Q: What does r²SCAN give for L21 SnZrCo2?
A: The mean on site force constant (Co) is 113 N/m, the mean on site force constant (Zr) is 198 N/m and the mean on site force constant (Sn) is 174 N/m.

Q: What does r²SCAN give for NbCrSi [P-62m]?
A: The mean on site force constant (Nb) is 193 N/m, the mean on site force constant (Cr) is 188 N/m and the mean on site force constant (Si) is 218 N/m.

Task: estimate the r2SCAN+rVV10 result for orthorhombic cesium europium bromide [Pnma].
Answer: mean on site force constant (Cs) 21 N/m, mean on site force constant (Eu) 86 N/m and mean on site force constant (Br) 41 N/m

Q: What does r²SCAN give for SrB4S7 [Pmn21]?
A: The mean on site force constant (Sr) is 45 N/m, the mean on site force constant (B) is 243 N/m and the mean on site force constant (S) is 220 N/m.